Computed values

a (110)-oriented SrMgLaIn surface (F-43m) (11.2-Å-thick slab) was studied in HSE03, where its work function equals 3.2 eV.
Zr2TiAu (P4/mmm) was studied in BEEF-vdW, where its density of states within about 0.2 eV of the Fermi level equals 0.903 states/eV per atom and its mean Fermi velocity equals 2.567 10⁵ m/s.
Cd substituting for In in Ag6InAl (R-3) (1 in 4) was studied in DFT-PBEsol, where its density of states within about 0.4 eV of the Fermi level equals 0.273 states/eV per atom.
The (10-10) surface of NaICl2 (P63/mmc) (3.8 Å film) was studied in DFT (LDA), where its ionization energy equals 5.9 eV.
Within HISS, Ti3Pt2NiSi3 (Imm2) is found to have a calculated smallest direct gap of 1.421 eV and a hole mass (harmonic mean over directions) of 0.816 m_e.
The (110) surface of Ba2PoMnO6 (Fm-3m) (11.6 Å film) was studied in DFT-r2SCAN (remark: not the ground state), where its largest spin moment on one atom equals 2.645 μB.
Within rev-vdW-DF2, a sheet of TaMoS2Te2 (remark: doubtful) is found to have a work function of 5.0 eV.
Within DFT-HSE06, neutral oxygen in an interstitial position (O_i) in Cs2MgH4 (I4/mmm) (63-atom supercell) is found to have a calculated widest gap near the Fermi level of 4.051 eV and a calculated gap between filled and empty levels of 4.051 eV.
Within DFT-PBEsol, a film, in (100) orientation, of FePd2Cu (approximately 8 Å in thickness, {110}-oriented in the parent tetragonal frame, nickel in place of the outermost copper) is found to have a mean distance to the nearest neighbour of 2.543 Å, a height between the outermost atoms of 5.827 Å and a distance from a replaced site to the nearest atom of the rest of the film of 2.525 Å.
A neutral rhodium monovacancy (VRh) in Ir3Rh2 (I4/mmm) (25-atom supercell) was studied in DFT-r2SCAN, where its mean outward shift of the defect site's first shell of neighbours equals -0.022 Å and its largest shift of a host atom equals 0.035 Å.
A titanium substitutional on hafnium (TiHf) (site 2 of 3) in Hf3Ta2NbC6 (P3m1) (1 in every 9 substituted) was studied in r2SCAN+SOC, where its density of states within about 0.4 eV of the Fermi level equals 0.241 states/eV per atom.
Within r2SCAN+SOC, Y6Cu4AgAu (I4/mmm) is found to have a density of states within about 0.4 eV of the Fermi level of 0.620 states/eV per atom.